When SnGe2SSe2 [P3m1] is calculated with PET-MAD-S 1.6 (machine-learned potential) (remark: doubtful: it relaxed to a cell whose proportions differ from the given one's by over 8%), the softest optical mode frequency at q = 0 (negative if unstable) is 30.32 cm⁻¹.
When HfZrNi2Si4 [P4mm] is calculated with r2SCAN meta-GGA, the density of states N(E) averaged over approximately E$_{F}$ ± 0.2 eV is 0.572 states/eV per atom.
When WMoP2Sb2 [Cm] ((001) biaxial strain, ε = -1.2%) is calculated with r2SCAN meta-GGA, the density of states N(E) averaged over approximately E$_{F}$ ± 0.2 eV is 0.182 states/eV per atom, the energy difference ΔE with respect to the unstrained lattice is 4.739 meV/atom and the average in-plane normal stress (+ tensile, − compressive) is -3.549 GPa.
When Sr2CN2Cl2 [P-3m1] is calculated with r2SCAN meta-GGA, the CBM effective mass is 0.76 m₀.
When In$_{4}$AlP$_{4}$Sb [Imm2, No. 44] is calculated with DFT (PBEsol), the formation energy is -0.20 eV per atom.
We ran CHGNet 0.3.0 (machine-learned potential) on Cd$_{3}$SnTe$_{4}$ [Pm$\bar{3}$m, No. 221] and found that its V/N is 30.0 A^3/atom.
We ran MACE-MPA-0 (machine-learned potential) on BaCu$_{2}$Si [Pmmn, No. 59] and found that its G$_{Hill}$ is 25.10 GPa, its E$_{VRH}$ is 64.74 GPa, its Poisson's ratio (Voigt–Reuss–Hill average) is 0.290, its polycrystalline longitudinal sound velocity is 3.918 km/s, its S-wave velocity of the polycrystalline material is 2.132 km/s and its Debye characteristic temperature from elastic data is 252.7 K.
When In2Ga2PSb3 [R3m] is calculated with DFT (PBEsol), the V/N is 29.3 A^3/atom.
We ran rev-vdW-DF2 on LiYO$_{2}$ [P4/nmm, No. 129] (constrained to the LiBiO$_{2}$ lattice) and found that its calculated band-gap energy is 1.74 eV.
When iodine (I) [I4/mmm, No. 139] is calculated with r2SCAN meta-GGA, the density of states N(E) averaged over approximately E$_{F}$ ± 0.2 eV is 0.451 states/eV per atom.
When carbon dioxide-III is calculated with SCAN+rVV10, the relative total energy (P42/mnm phase taken as zero) is 0.24 meV/atom.
When Pt$_{4}$In$_{3}$Sn [I4/mmm, No. 139] is calculated with r2SCAN meta-GGA, the V/N is 17.9 A^3/atom.